Task: estimate the HSE06 result for a Sn-on-Zr substitution (SnZr) in monoclinic zirconia in No. 14 (charge -1, spin 1/2, about C1 symmetry, nucleus: Sn with 6 O at 2.07 to 2.37 Å, part of the defect and with the most spin) (remark: this charge is never the stable one).
Answer: N↑ − N↓ in the atom's Voronoi cell 0.399 electrons, s-orbital spin population in the atom's PAW sphere 0.515 electrons, local p-channel spin population (PAW-sphere projection) 0.040 electrons, N_d↑ − N_d↓ in the atom's PAW sphere -0.003 electrons and f-orbital spin population in the atom's PAW sphere 0.002 electrons

Q: What does r2SCAN ΔSCF on r2SCAN+rVV10 geometries give for a C atom (in a molecule with no bond to the surface; bonded to 3 H and O; one of 3 alike) of intact adsorbed Si(nPr)(OMe)3 on α-cristobalite SiO2(101) with 2.4 OSiMe3 and 2.4 OH per nm² (coverage 0.61 per nm²) (remark: not checked against measurements; one of several forms of this termination)?
A: The core-level C 1s binding-energy shift (relative to C bonded to 3 H and O in gaseous Si(nPr)(OMe)3, a mean over 3 such atoms) is -0.93 eV, the initial-state part of the C 1s shift (relative to C bonded to 3 H and O in gaseous Si(nPr)(OMe)3, a mean over 3 such atoms) is 0.14 eV and the final-state (screening) part of the C 1s shift (relative to C bonded to 3 H and O in gaseous Si(nPr)(OMe)3, a mean over 3 such atoms) is -1.07 eV.

Q: What does r2SCAN+rVV10 give for polar orthorhombic HfO2 with Sn substituting for 6.25% of the cations ((001) epitaxial film, biaxial strain of +2%, alloy modelled by one Hf30Sn2O64 SQS, spatially uniform switching by oxygen transit through the metal planes, via Pbcm) (remark: this method missed its lab check; real films switch at far lower fields)?
A: The ideal coercive field from the steepest point of the switching energy profile, forward is 16.5 MV/cm and the E_c (intrinsic, max. path slope, backward) is 16.6 MV/cm.

Task: estimate the harmonic transition-state theory on optB88-vdW//rev-vdW-DF2 result for ZrI(ads) → Zr(ads) + I(ads) on Si-terminated ZrSi2(021) in the c < a < b axis setting (remark: the same calculation in rev-vdW-DF2 missed its lab check on barriers).
Answer: decadic logarithm of the forward rate coefficient in s⁻¹ at 200 °C 0.2, decadic logarithm of the forward rate coefficient in s⁻¹ at 300 °C 2.3, decadic logarithm of the forward rate coefficient in s⁻¹ at 400 °C 3.8 and base-10 logarithm of the per-site reverse rate constant in s⁻¹ at 300 °C and unit coverages 7.0

Q: What does r2SCAN+rVV10//rev-vdW-DF2 give for the reaction Ni(tmeda)* → Ni* + tmeda* on Ni/Si-terminated NiSi(010) (axes b < a < c) (tmeda: tetramethylethylenediamine) (remark: this method puts whole depositions too far uphill)?
A: The surface reaction energy ΔE, each adsorbate in its own cell is 0.31 eV.

Task: estimate the optB86b-vdW result for a van der Waals heterostructure of monolayer WSe2 on polar monolayer In2S3 (α-In2Se3 structure) (2×2 top layer, 30° interlayer rotation, √3×√3 polar bottom layer strained to fit, its intrinsic dipole pointing to WSe2 above its fourfold side) (remark: not checked against measurements).
Answer: voltage of the top-side vacuum with respect to the bottom-side vacuum 1.507 V

Q: What does ωB97M-V/SMD//B3LYP-D4 give for the earliest intermediate in H3O⁺-mediated aqueous hydrolysis of the Si-N linkage of the silicon nitride cluster model Si(NH2)3-NH2 (1 further explicit water, etchant at 1 mol/L, associative path; at this point: adduct)?
A: The Wiberg bond index of the Si–N bond to the leaving group is 0.46, the charge of the central Si in Knizia's intrinsic atomic orbital scheme is 1.73 e, the partial charge on the leaving nitrogen from intrinsic atomic orbital analysis is -0.77 e and the Wiberg index of the Si–O bond just formed is 0.34.

Task: estimate the ωB97X-D3(BJ) result for the gas-phase abstraction Pt(CH3)2(cod) + F → Pt(cyclo[CH2CH2CHCHCH2CHCHCH])(CH3)2 + HF (cod: 1,5-cyclooctadiene).
Answer: reacting C-H bond length in reactant 1 1.11 Å, Mayer bond index for the C-H bond that reacts in the first reactant 0.94, Hirshfeld charge of Pt in the first reactant 0.36 e and Hirshfeld partial charge on C at the reaction center of the first reactant -0.07 e

Task: estimate the r2SCAN+rVV10//rev-vdW-DF2 result for cyclo[CCCH2CH2CCCHCH] adsorbed on Ir(100) (remark: the same calculation in rev-vdW-DF2 missed its lab check).
Answer: ΔE_form (ref. CH4(g) and H2(g)) 7.61 eV

Q: What does HSE06 give for In_Si near the a-SiO2/a-InGaZnO4 interface (a-SiO2 side, 2.1 Å from interface 1, site with 4 O nearest neighbors) (remark: one site in one model; includes a wider rearrangement of the stack; involves a charge at which the stack's own anions bond to each other; not converged with the cell's size; its depth differs with its charge; this method missed its lab check; includes rebonding)?
A: The configuration coordinate displacement ΔQ for the +1/-1 transition is 31.4 amu^½ Å.

Task: estimate the HSE06 result for P on Ge's site next to Sb on Ge's site in diamond-cubic Ge in Fd-3m (net spin 1 μB at charge +1 and 0 μB at charge 0) (remark: one charge is never the lowest (negative U); it has rearranged away from the named sites; the pair isn't bound at some charges; one vibration describes it poorly; from an extrapolated curve; such values missed their lab check).
Answer: S (q = +1, from the q = 0 geometry) 45 and S (q = 0, from the q = +1 geometry) 27

Task: estimate the r2SCAN+rVV10 result for an antipolar Pbca HfO2 (201) slab in vacuum (8 cation layers) (orientation given for a 10.0 × 5.2 × 5.0 Å bulk cell, each surface carrying 6 adsorbed H2O per 74 Å²) (remark: not checked against measurements).
Answer: mean cation Bader charge Q_B in cation layer 1 from the surface, averaged over the upper and lower faces 2.65 e, mean cation Bader charge Q_B in cation layer 2 from the surface, averaged over the upper and lower faces 2.67 e, mean cation Bader charge Q_B in cation layer 3 from the surface, averaged over the upper and lower faces 2.66 e and mean cation Bader charge Q_B in cation layer 4 from the surface, averaged over the upper and lower faces 2.66 e

Task: estimate the r2SCAN ΔSCF on r2SCAN+rVV10 geometries result for an F atom (bonded to Mo; F-Mo 1.83 Å; one of 2 alike) of intact adsorbed MoF6 on hydroxylated anatase TiO2(001), with 4.7 terminal OH per nm² (coverage 0.78 per nm²) (remark: its lab check passed, but had no case like this; the real surface's full reconstruction is left out; at best metastable, as a reacted form is lower).
Answer: binding energy E_b of the fluorine 1s level with respect to the vacuum level of the surface without adsorbates (calibrated to one measured line) 691.03 eV

Task: estimate the HSE06 on r2SCAN+rVV10 geometries result for the antipolar Pbca phase of ZrO2 with Sc substituted on 12.5% of the cation sites and 3.12% of the O sites vacant for charge compensation (in-plane lattice fixed to the polar phase's (111) plane at 0% biaxial strain, most stable orientation of this phase, one Zr28Sc4O62 special quasirandom structure) (remark: not checked against measurements; the polar phase is strongly distorted).
Answer: HOMO energy relative to the polar Pca2_1 film, anion-aligned -0.11 eV and conduction band minimum relative to that of the polar Pca21 film (aligned at the anions) -0.04 eV

Q: What does r2SCAN give for an O atom (bonded to 2 In, 1 Ga and 1 Zn; to 1 In, 1 Ga and 1 Zn without the defect; 3.32 Å from the defect) at an O vacancy with one H 3.6 Å away (charge -1; as H on metal; the missing O was bonded to 2 In and 1 Zn; the metals nearest to the vacant site are Zn at 1.4 Å, Ga at 1.5 Å, In at 2.4 Å, Zn at 2.9 Å and Zn at 3.5 Å) in a-InGaZnO4 (cooling rate 3 K/ps) (remark: such values missed their lab check; a learned potential made the glass; metals trap two of the electrons, and in HSE06 such forms are almost never as stable as charge +1; the sign means little, as η is near 1)?
A: The oxygen-17 quadrupolar coupling C_Q is 2.22 MHz and the η (EFG) is 0.97.

Q: What does PBEsol on r2SCAN geometries give for Co impurity in dinickel silicide in No. 62 (chemical-potential range limited by precipitation of the pure elements or by vacancies forming spontaneously, without other compounds as competing phases) (remark: not checked against measurements)?
A: The Q_int (equilibrium, Ni-rich, from the most stable site) is 3.78 eV and the Q_int (equilibrium, Si-rich, from the most stable site) is 4.72 eV.

Q: What does r2SCAN+rVV10 give for a 4-atom Co cluster on TiN(111) terminated by a complete NH layer at the positions of the next N layer (remark: an idealized termination; this method missed its lab check; reactions weren't searched for, so a lower one may exist)?
A: The energy of the surface-bond-breaking configuration relative to the lowest-energy intact configuration is -0.63 eV.

Q: What does r2SCAN give for an O atom (bonded to 3 Ga; 4.00 Å from the defect) at an O vacancy (charge 0; the missing O was bonded to 2 In and 2 Ga; nearest metals Ga at 1.0 Å, Ga at 2.2 Å, In at 2.2 Å, In at 2.8 Å and Ga at 3.2 Å) in amorphous In-Ga-O with In:Ga = 1:5 (remark: such values missed their lab check; a learned potential made the glass)?
A: The oxygen-17 quadrupolar coupling C_Q is 6.46 MHz and the η (EFG) is 0.27.

Q: What does HSE06 give for Ga on Si's site next to interstitial H in 4H-SiC in P63mc (4H polytype, charge -1, spin 1/2, on the quasi-cubic site of Si, about Cs symmetry, nucleus: Si with 4 C at 1.88 to 1.89 Å, 3.97 Å from the atom with the most spin) (remark: this charge is never the stable one; the isotropic part lacks core polarization)?
A: The eigenvalue of A(²⁹Si) closest to zero is -26.0 MHz, the median-magnitude eigenvalue of A(²⁹Si) is -26.2 MHz and the largest-magnitude principal component of A(²⁹Si) is -35.7 MHz.

Task: estimate the optB88-vdW//rev-vdW-DF2 result for the reaction CpH* → (Cp)* + H* on Al/Cu-terminated θ-CuAl2(101) (remark: not checked against measurements).
Answer: surface reaction energy ΔE, each adsorbate in its own cell -0.37 eV

Task: estimate the r2SCAN ΔSCF result for an Al atom (bonded to 4 O at 1.70 to 1.79 Å; bonded to the added O; 2.8 Å into the amorphous Al2O3 from the electrode's outer plane) at interstitial O (1.7 Å into the amorphous Al2O3 from the electrode's outer plane) in a stack of a-Al2O3 between two TiN(001) contacts (5.2 extra O/nm²) (remark: atoms' shifts narrowly missed their lab check; one small model of the interface; the stack has a lower, rebuilt form; includes a wider rearrangement of the stack; atoms move off their sites; the shift's zero is unsure by a few tenths of an eV; the frozen core made Al's shifts 12% off in test molecules).
Answer: Al 2p binding energy minus its average over sites 3 to 5.5 Å from the metal in amorphous Al2O3 without the defect -1.04 eV

Q: What does ωB97M-V/C-PCM//B3LYP-D4 give for the aqueous cleavage of the Ge-Ge bond of GeH2-Ge on an edge of a ten-atom cage cut from germanium and capped with H, as on a (100) face (a cluster model of germanium) by HF2⁻ (3 additional explicit water molecules, 1 M etchant, direct pathway without adduct formation) (remark: this method missed its lab check; the change with temperature is unreliable; rough, as its top isn't a saddle; ωB97M-V's barriers for Ge and SiGe are far above those from measured etch rates)?
A: The log₁₀(k_TST/s⁻¹) per bond (80 °C, [etchant] = 1 M) is -9.3.

Q: What does RPBE at r2SCAN's lattice give for a H–Ti defect pair (H_i–Ti_Hf) in hafnium silicate in No. 141 (charge 0, C1 symmetry, local vibrational mode: the 3rd highest of 3, a bend or wag of H across its bond to O, in a phonon gap) (remark: its lab check passed, but had no case like this)?
A: The ν_harm is 737 cm-1.

Q: What does r2SCAN+rVV10 give for a surface S atom (bonded to 3 O of the adsorbate; 1.1 Å above the adsorbate-free surface's top heavy atom) beside reacted O3 (split into 3 × O (on S and Zn)) on bare zinc-blende ZnS(110) (areal coverage of 0.82 per square nanometer) (remark: other products may be lower)?
A: The smallest r(S–O) to the adsorbed species is 1.51 Å and the length of the longest sulfur–oxygen bond to the adsorbed species is 1.65 Å.

Q: What does RPBE on r2SCAN geometries give for Re impurity in niobium disilicide in No. 180 (chemical-potential range limited by precipitation of the pure elements or by vacancies forming spontaneously, without other compounds as competing phases) (remark: the same calculation in r2SCAN missed its lab check)?
A: The Q (V_Nb mechanism, equilibrium, Nb-rich, from the most stable site) is 8.25 eV and the activation energy for Nb-vacancy-mediated diffusion at equilibrium under Si-rich conditions, referenced to the most stable site is 6.67 eV.

Task: estimate the rev-vdW-DF2 result for an ordered monolayer of the alkene C6H12 (Si-H* + R-CH=CH2 → Si-CH2CH2R*, R = butyl) on (110)-oriented silicon passivated with one hydrogen atom on each topmost atom (2-molecule cell, 3.19 molecules/nm²) (remark: this kind of calculation missed its lab check; such changes were mostly too negative).
Answer: work function shift relative to the uncoated surface, from the vacuum potential step in the absence of band bending -0.55 eV

Q: What does r2SCAN give for interstitial Be (Be_i) diffusion in rhombohedral perovskite lanthanum aluminate (path: the lowest for long-range travel, charge +2) (remark: rough, as the host's stress is far from linear; a rival form or path lies close; not checked against measurements)?
A: The migration energy E_m at ΔV/V_0 = -1.5% (hydrostatic) is 1.149 eV, the migration energy E_m at ΔV/V_0 = +1.5% (hydrostatic) is 1.070 eV, the migration barrier E_m (ε_biaxial = +2%, (001) plane) is 0.965 eV and the migration energy at -1% strain under uniaxial stress along [100], most favorable orientation is 1.168 eV.

Q: What does transition-state theory on r2SCAN+rVV10 with rev-vdW-DF2's prefactor give for isolated Na_ad on θ-TaN(0001) (clean, Ta termination) (remark: this method missed its lab check on barriers; the program warned about an electronic state; the slab's magnetism may be an artefact; only a scale, as the barrier is under 3 kT)?
A: The surface-diffusion hop rate per path, lowest-barrier direction, 25 °C is 7.3e+11 s⁻¹, the surface-diffusion hop rate per path, lowest-barrier direction, 100 °C is 8.8e+11 s⁻¹, the surface-diffusion hop rate per path, lowest-barrier direction, 250 °C is 1.1e+12 s⁻¹ and the surface-diffusion hop rate per path, lowest-barrier direction, 400 °C is 1.2e+12 s⁻¹.

Q: What does ωB97M-V/SMD//B3LYP-D4 give for the aqueous cleavage of the Si-N bond of Si(CH3)(OH)2-NHSiH3 (a cluster model of SiCN) by F⁻ with NH4⁺ (3 further explicit waters, etchant at 1 mol/L, its parts already together, associative path) (remark: this method missed its lab check)?
A: The reactant complex (RC) electronic energy relative to infinitely separated reactants is -55.1 kJ mol⁻¹, the electronic energy of transition state 1 (silicon–fluorine bond formation) referenced to the infinitely separated reactants is -20.6 kJ mol⁻¹, the electronic energy of the first intermediate (adduct) relative to the separated reactants is -34.2 kJ mol⁻¹, the electronic energy of the hydrogen-transfer transition state (TS2) referenced to the infinitely separated reactants is -5.2 kJ mol⁻¹, the electronic energy of the addition intermediate Int2 relative to the separated-reactant asymptote is -41.9 kJ mol⁻¹ and the electronic energy of TS3 (Si-N bond cleavage) relative to the separated reactants is -34.0 kJ mol⁻¹.

Q: What does ωB97M-V/C-PCM//B3LYP-D4 give for F⁻ attack on a Si(OH)3-Ge(SiH3)3 cluster representing SiGe with Si–Ge bond rupture in aqueous medium (3 additional explicit H₂O, etchant at 1 mol L⁻¹, associative reaction path) (remark: this method missed its lab check; ωB97M-V's barriers for Ge and SiGe are far above those from measured etch rates)?
A: The largest free energy barrier at 25 °C measured from the reactants or any preceding minimum is 39.4 kJ mol⁻¹ and the log₁₀(k_TST/s⁻¹) per bond (25 °C, [etchant] = 1 M) is 5.9.

Q: What does optB86b-vdW on r2SCAN geometries give for Mg migration by the vacancy mechanism in ZrC in Fm-3m (on Zr's site, paired with a vacancy of Zr, rich limits set by the pure elements or spontaneous vacancies, ignoring other compounds) (remark: the same calculation in r2SCAN missed its lab check; a lower path may be missing; diffusion in real samples may be far faster)?
A: The Q with thermal equilibrium vacancies (Zr-rich limit) is 11.29 eV and the Q with thermal equilibrium vacancies (C-rich limit) is 10.11 eV.

Task: estimate the PBE0-D3(BJ)//ωB97X-D3(BJ) result for the gas-phase ligand exchange Pt(CH3)2(cod) + GeH4 → PtH(CH3)(cod) + GeH3CH3 (cod: 1,5-cyclooctadiene) (remark: not checked against measurements).
Answer: H(products) − H(reactants) at 298 K -23.4 kJ mol⁻¹